DFT results

InAl3P4 [P-43m], Ge on P's site, an ordered alloy, with the pure elements as reservoirs
functional: rev-vdW-DF2 with HSE06 band edges
remark: not checked against measurements
defect formation energy with EF halfway between the VBM and CBM: 1.89 eV
thermodynamically stable charge state at EF = E_VBM + Eg/2: -1 e

diamond-cubic Ge [Fd-3m], interstitial Mn, at the measured lattice, charge +1, spin 2, about C3v symmetry, nucleus: Ge with 4 Ge at 2.45 to 2.53 Å and 1 Mn at 2.46 Å, 2.46 Å from the atom with the most spin
functional: DD-PBE0 on HSE06 geometries
remark: the isotropic part lacks core polarization
isotropic ⁷³Ge hyperfine constant: 7.53 MHz
b(⁷³Ge) (hyperfine tensor with A∥ = a + 2b): 0.77 MHz

the reaction Mo(N(CH3)2)4* → Mo(CH3NCH2)(N(CH3)2)3* + H* on Si-terminated tetragonal MoSi2(112) precovered with 4.8 I per nm², 1.65 nm² cell
functional: rev-vdW-DF2
remark: this method missed its lab check on clean surfaces' barriers; includes a transfer of charge that depends on the cell, and is probably overstated; the layer rearranges into a higher form than its reference, and a lower one may exist
intrinsic activation energy of the surface step, from the adsorbed reactant: 1.28 eV

SiC (silicon carbide) [F-43m, No. 216], cleavage along the (100) plane, interlayer spacing 1.09 Å at the cut, Si termination on one face and C on the other
functional: DFT (r2SCAN)
energy per unit area to pull the two half-crystals rigidly apart by 1.05 Å: 7.364 J m⁻²
energy per unit area to pull the two half-crystals rigidly apart by 1.4 Å: 9.190 J m⁻²
energy per unit area to pull the two half-crystals rigidly apart by 1.9 Å: 10.133 J m⁻²
energy per unit area to pull the two half-crystals rigidly apart by 2.6 Å: 10.513 J m⁻²
energy per unit area to pull the two half-crystals rigidly apart by 3.6 Å: 10.649 J m⁻²

OsAl [Pm-3m], free-standing 1.05 nm thick (100) film, 7 atomic layers, both faces Al-terminated
functional: DFT (r2SCAN)
N(EF): 0.536 states/(eV atom)

wurtzite AlN co-doped with Be (12.5% of cation sites) and Ge (12.5% of cation sites), no applied stress, one quasirandom Al36Be6Ge6N48 supercell, single-domain homogeneous reversal by way of the h-BN-type structure
functional: DFT (r2SCAN)
remark: the same calculation in r2SCAN+rVV10 missed its lab check; real films switch at far lower fields
intrinsic switching field from the maximum slope of the energy path, forward: 33.9 MV/cm
backward intrinsic coercive field (maximum-slope estimate from the switching path): 33.3 MV/cm

an O vacancy near the interface of HfO2/SiO2 on Si(110), 0.4 Å into the amorphous SiO2 from interface 3, the second interface of SiO2 with HfO2, total charge 0, reaction: Si-Si + H2 → Si-H + H-Si
functional: hybrid DFT (HSE06)
remark: one path at one site in one model; not checked against measurements
transition-state energy relative to the isolated neutral site and gas-phase H2: 2.68 eV
EFS − E(site⁰) − E(H2, gas): 0.14 eV

Ti2CN [I41/amd, No. 141], Li diffusing interstitially, ordered alloy
functional: DFT (r2SCAN)
remark: not checked against measurements
diffusion barrier along [100]: 1.49 eV
migration barrier in all three dimensions: 1.57 eV
highest saddle-point energy along the Li diffusion path relative to bulk Li: 5.54 eV

polar orthorhombic (Pca21) HfO2 with Ba on 6.25% of the cation sites and W on 6.25% of the cation sites, stress-free, one quasi-random Hf28Ba2W2O64 cell, single domain, axis 1 the long one and 3 along the polarization as counted from fluorite
functional: DFT-PBEsol
remark: not checked against measurements
effective thin-film piezoelectric constant d33,f, clamped in plane, along c: -5.16 pm/V

cleavage of the Si–C bond in SiF3-CH2SiH3 (model cluster for SiC or SiCO) by aqueous NH2O⁻, with 3 extra explicit water molecules and 1 M etchant, via an associative route
functional: ωB97M-V/C-PCM//B3LYP-D4
remark: this method missed its lab check; the change with temperature is unreliable
log₁₀(k_TST/s⁻¹) per bond (80 °C, [etchant] = 1 M): -8.2

gas-phase dissociative ionization e⁻ + SbCl2(OiPr) → SbCl(OiPr) + Cl⁺ + 2 e⁻
functional: ωB97M-V//ωB97X-D3(BJ)
remark: not checked against measurements
thermochemical threshold at 0 K: 16.54 eV

a 6-atom Re cluster on bare WC(0001), ending in W, unreacted with the surface
functional: r²SCAN+rVV10
remark: this method missed its lab check
heaped or upright minus flat-lying energy difference: 1.47 eV

a-In–Ga–Zn–O with cation ratio In:Ga:Zn = 1:3:2, O atom (bonded to 1 Ga and 3 Zn; 2.73 Å from the defect) at an O vacancy holding two H (charge +2; as one H on metal and a hydroxyl; the missing O was bonded to 1 Ga and 3 Zn; nearest metals Zn at 1.8 Å, Zn at 1.9 Å, Ga at 2.2 Å, Zn at 2.9 Å and Ga at 3.3 Å)
functional: HSE06 on r²SCAN geometries
remark: such values missed their lab check; a learned potential made the glass
nuclear quadrupole coupling constant C_Q of ¹⁷O: 3.27 MHz

N vacancy near the interface of SiO2 on Si3N4 (model 2), layer: amorphous Si3N4, distance from interface 2: 6.3 Å, bonded atoms: 3 Si
functional: TASK
remark: one site in one model; its rebonding leaves an atom further out short of a bond; the same calculation in HSE06 missed its lab check
effective U for charge state +2: 1.10 eV

β-silicon nitride, complex of a vacancy on the N sublattice and an interstitial H atom, N sublattice position coordinated by 3 Si atoms, mean separation 1.73 Å, total spin magnetization 0 μB (charge state +2), 1 μB (charge state +1)
functional: DD-r²SCAN
remark: one charge is never the lowest (negative U); such barriers missed their lab check, and real ones can be far lower
classical barrier to hole trapping by the defect in charge state +1, from configuration-coordinate curves: 0.32 eV
Marcus activation energy for hole capture by the defect in charge state +1: 0.35 eV

the reaction Ru(MeCp)2* → Ru(MeCp)* + (MeCp)* on Ru(0001) precovered with 7.5 O per nm², 1.59 nm² cell
functional: RPBE//rev-vdW-DF2
remark: DFT didn't follow the whole path; the reactant is unbound in this method, so this means little
intrinsic activation energy of the surface step, from the adsorbed reactant: 2.06 eV

LaCl3 (10-10), reaction La(PF3)* + 3 Cl* → La vacancy + LaCl3(PF3)(g) at a top La atom (originally bonded to 8 Cl), 1.96 nm² slab cell
functional: HSE06-D3(BJ)//r²SCAN+rVV10
remark: not checked against measurements
etch product desorption energy: 5.19 eV

non-crystalline Ga-Zn oxide of metal composition Ga:Zn = 2:1, O atom (bonded to 3 Ga and 1 Zn; 2.40 Å from the defect) at an O vacancy with one H 3.0 Å away (charge -1; as H on metal; the missing O was bonded to 2 Ga and 2 Zn; the metals nearest to the vacant site are Ga at 1.1 Å, Ga at 1.7 Å, Zn at 2.5 Å, Ga at 3.2 Å and Zn at 3.4 Å)
functional: DFT (r2SCAN)
remark: not checked against measurements; a learned potential made the glass; metals trap two of the electrons; includes a lasting rearrangement of the glass; without the cell's charged background, about 0.2 eV higher per unit of positive charge; with the core hole its sign may differ
initial-state O 1s binding energy relative to the average for oxygen in the defect-free film: 0.03 eV
initial-state O 1s core-level shift (CLS) from the same atom's binding energy in the pristine structure: 0.51 eV

α-quartz germania [P3121, No. 152], Ge-site vanadium
functional: r²SCAN with HSE06 band edges
remark: such peaks were too low in GaN; this method missed its lab check on levels
peak emission energy Eem for hole capture at charge 0 (if radiative): 2.67 eV

a bilayer of BiTeCl (Te-Bi-Cl from the bottom) midway between AbC AcB and AbC BaC stacking, sites lettered from the bottom, anions in capitals
functional: rev-vdW-DF2
remark: not checked against measurements
potential step (top vacuum minus bottom vacuum): -1949.1 mV

reaction IrCl(CO)3* + Si* → Ir(CO)3* + SiCl* on Ir(111) precovered with 7.8 Si per nm², slab cell with a surface area of 1.03 nm²
functional: RPBE//rev-vdW-DF2
remark: a bond is so stretched that an adsorbate may be little more than its pieces; it may split as it lands; the barrier may be far too high, as the path may not begin at the reactant's lowest pose; only an estimate, as no saddle converged
activation barrier from reactants adsorbed at infinite separation: 0.88 eV

MoCp2Cl2 adsorbed on Mo(110) precovered with 14.3 Zn per nm², 1.75 nm² cell
functional: rev-vdW-DF2
d_min(Cl–Zn), adsorbate Cl to surface Zn: 2.46 Å
longest intra-adsorbate Mo-C bond length: 2.41 Å
longest C–C bond in the adsorbed species: 1.44 Å
internal Mo-Cl bond length of the adsorbate: 2.53 Å

amorphous In-Ga-Zn oxide (In:Ga:Zn = 1:1:4), Zn atom (bonded to 4 O at 1.91 to 2.08 Å), defect-free, quenched sample 6
functional: DFT (r2SCAN)
remark: such values missed their lab check; a learned potential made the glass
⁶⁷Zn C_Q: 22.3 MHz
asymmetry parameter η of the electric field gradient tensor: 0.31

diffusion of the Al vacancy along the coincidence interface of NiAl(110) with O-terminated α-quartz SiO2(0001), 15:8 coincidence cell, rotation angle 30°, SiO2 strained by 2.9% and 0.8%
functional: RPBE
remark: the same calculation in r2SCAN missed its lab check; an idealized interface
migration energy barrier in the [001] direction: 2.13 eV
migration energy barrier in the [1-10] direction: 2.58 eV
lowest-direction migration energy relative to bulk: 0.48 eV
migration barrier in the easiest direction minus the bulk's, plus the segregation energy: -0.74 eV